Calculated properties

Compound & Space group & Case & Functional & Result \\
\hline
VSiO4 & No. 63 & - & r2SCAN & shear modulus 83 GPa; Young's modulus 203 GPa \\
RuONCl3 & No. 63 & - & optB86b-vdW & formation energy -0.70 eV/atom \\
FeGeS & Pmn21 & - & r2SCAN & formation energy -0.20 eV/atom \\
Ba2TiTa2WO12 & P3 & - & r2SCANh, of the electrons alone, at long wavelengths & birefringence 0.256; refractive index 1.925 \\
ZnSc8Hf6N15 & No. 12 & - & r2SCAN & volume 11.4 Å³/atom \\
Ca2SbI & No. 160 & - & rev-vdW-DF2 & computed least direct gap 1.48 eV \\
Co4Sn6Te3S3 & No. 146 & - & r2SCAN & volume 21.4 Å³/atom \\
SrY2H4O2 & No. 139 & - & G0W0 from r2SCAN & electrons' onset of fast impact ionisation by G0W0 8.1 eV; computed band gap by G0W0, as the ionisation rates use it 2.60 eV; holes' onset of fast impact ionisation by G0W0 16.9 eV; lifetime of electrons 15 eV above the conduction bottom by G0W0 0.81 fs \\
Hf2Ir5Be2Al & No. 127 & - & r2SCAN & volume 13.8 Å³/atom \\
B2 FeCo & - & double counting: fixed, bands: r2scan, kelvin: 600 & r2SCAN+DMFT at 600 K with a fixed double counting, paramagnetic, with an assumed rate for phonons & resistivity at 600 K by DMFT 83 μΩ cm; Seebeck coefficient at 600 K by DMFT -4 μV/K \\
ZrCd2 & I4/mmm & (001) surface & PBEsol & work function 3.83 eV \\
Co3P & P4/nmm & - & r2SCAN, harmonic & lowest optical phonon at Γ (negative if imaginary) by r2SCAN 43 cm⁻¹; highest phonon at Γ without the LO shift by r2SCAN 448 cm⁻¹; lowest phonon among the waves that double the cell (negative if imaginary) by r2SCAN 22 cm⁻¹; most imaginary phonon (negative, or 0 if there is none) by r2SCAN 0 cm⁻¹; top of the phonon spectrum by r2SCAN 448 cm⁻¹; mean phonon frequency by r2SCAN 265 cm⁻¹ \\